Simulation summary

With HSE06, we obtain for Sr on Al's site in InAl3P4 (P-43m) (an ordered alloy) a r_min(Sr–P), charge state q = +1 of 2.84 Å, a displacement of Sr from the lattice site in charge state +1 of 0.47 Å, a r_min(Sr–P), charge state q = 0 of 2.80 Å, a displacement of Sr from the lattice site in charge state 0 of 0.38 Å, a r_min(Sr–P), charge state q = -1 of 2.79 Å and a displacement of Sr from the lattice site in charge state -1 of 0.08 Å.